Calculated properties

InAlP2 [P-4m2], interstitial Na by HSE06 + a hydrogenic model with r2SCAN's band mass (remark: a lower state may be missing; this method missed its lab check) => trap level E_t − E_v (+/0) 2.22 eV, trap depth E_c − E_t (+/0) 0.05 eV
α-Al2O3 [#167], complex formed by nitrogen incorporated on the oxygen sublattice and a vacant oxygen site, M_tot = 0 μ_B at q = +1, M_tot = 1 μ_B at q = 0 by DFT (r2SCAN) (remark: this method missed its lab check) => trap level E_t − E_v (+/0) 3.24 eV, trap depth E_c − E_t (+/0) 3.91 eV
Si, complex formed by a substitutional platinum atom and a substitutional antimony atom, global-minimum configuration found for each charge state by DD-r2SCAN (remark: the spin is unsure) => trap level E_t − E_v (+/0) 0.54 eV, ∂(ε(+1/0) − E_VBM)/∂P 3 meV/GPa, pressure coefficient of E_C − ε(+1/0) -20 meV/GPa
4H-SiC [P63mc], Be on Si's site next to Cl on C's site, on the hexagonal site of C and the quasi-cubic site of Si, net spin 1 μB at charge 0 and 0 μB at charge -1 by DFT (r2SCAN) (remark: depends on the cell's size; this method missed its lab check) => trap level E_t − E_v (0/-) 2.43 eV, trap depth E_c − E_t (0/-) 0.17 eV
InP (indium phosphide), palladium incorporated on the indium sublattice, M_tot = 2 μ_B at q = +1, M_tot = 3 μ_B at q = 0 by DD-r2SCAN (remark: the same atoms are lower as another defect; the spin is unsure) => trap level E_t − E_v (+/0) 0.17 eV, trap depth E_c − E_t (+/0) 1.31 eV
tetragonal HfSiO4 [#141], cobalt incorporated on the hafnium sublattice, M_tot = 3 μ_B at q = -2, M_tot = 2 μ_B at q = -3 by HISS (remark: the host itself traps this carrier about as well; this method missed its lab check) => trap level E_t − E_v (2-/3-) 7.89 eV, trap depth E_c − E_t (2-/3-) 0.32 eV
alpha-quartz SiO2 [#154], interstitial boron atom, N↑ − N↓ equivalent to 0 μB at q = -1 and 1 μB at q = -2, higher-lying local minimum at q = -2 by HISS (remark: this method missed its lab check) => trap level E_t − E_v (-/2-) 8.37 eV, trap depth E_c − E_t (-/2-) 0.61 eV
Aurivillius-phase SrBi2Ta2O9 [#36], interstitial nitrogen atom by r2SCAN with HSE06 band edges (remark: a lower state may be missing; an unsure finite-size correction; the host's gap is unsure) => trap level E_t − E_v (5+/3+) 1.49 eV, trap depth E_c − E_t (5+/3+) 2.28 eV
cubic Dy2O3, interstitial gold atom by r2SCAN with HSE06 band edges (remark: a lower state may be missing; spin-orbit coupling matters here, and is left out; less sure for a partly filled d or f shell; the carriers may be the host's own; the host's gap may be too narrow) => trap level E_t − E_v (+/-) 3.25 eV, trap depth E_c − E_t (+/-) 2.20 eV
Al adsorbed on free-standing monolayer 1T-SnS2 by rev-vdW-DF2 (remark: the adatom has sunk in, nearly as a split interstitial; such values missed their lab check) => trap level E_t − E_v (2+/+) -0.43 eV, trap depth E_c − E_t (2+/+) 1.91 eV, (+2/+1) charge transition level relative to the vacuum level -7.37 eV
sinoite (Si2N2O), germanium incorporated on the silicon sublattice, M_tot = 0 μ_B at q = 0, M_tot = 1 μ_B at q = -1 by DFT (r2SCAN) (remark: one charge is never the lowest (negative U); this method missed its lab check) => trap level E_t − E_v (0/-) 5.21 eV, trap depth E_c − E_t (0/-) 0.42 eV
cubic Y2O3 [#206], complex formed by germanium incorporated on the yttrium sublattice and hafnium incorporated on the yttrium sublattice, global-minimum configuration found for each charge state by hybrid DFT (HSE06) (remark: not checked against measurements) => trap level E_t − E_v (-/2-) 5.10 eV, ∂(ε(-1/-2) − E_VBM)/∂P 26 meV/GPa, pressure coefficient of E_C − ε(-1/-2) 3 meV/GPa
MgZnO2 [Pmc21], Pb on Mg's site, an ordered alloy by r2SCAN with HSE06 band edges (remark: spin-orbit coupling matters here, and is left out; the host's gap may be too narrow) => trap level E_t − E_v (+/0) 1.97 eV, trap depth E_c − E_t (+/0) 1.90 eV
hexagonal MoTe2, lead incorporated on the molybdenum sublattice by r2SCAN+rVV10 with HSE06 band edges (remark: spin-orbit coupling matters here, and is left out; a charge may not be stable) => trap level E_t − E_v (-/2-) 1.08 eV, trap depth E_c − E_t (-/2-) 0.11 eV
zircon-type ZrSiO4, nitrogen incorporated on the oxygen sublattice, N↑ − N↓ equivalent to 2 μB at q = +3 and 1 μB at q = +2, higher-lying local minimum at q = +2 by DFT (r2SCAN) (remark: one charge is never the lowest (negative U); the same atoms are lower as another defect; this method missed its lab check) => trap level E_t − E_v (3+/2+) 0.89 eV, trap depth E_c − E_t (3+/2+) 4.34 eV
HfZrO4 (hafnium zirconium oxide) [#7], complex formed by aluminum incorporated on the zirconium sublattice and yttrium incorporated on the hafnium sublattice, chemically ordered alloy, most stable configuration at every charge state by DD-r2SCAN (remark: its two charges lie on unlike sites or axes; not checked against measurements) => trap level E_t − E_v (0/2-) 1.74 eV, ∂(ε(0/-2) − E_VBM)/∂P -6 meV/GPa, pressure coefficient of E_C − ε(0/-2) 19 meV/GPa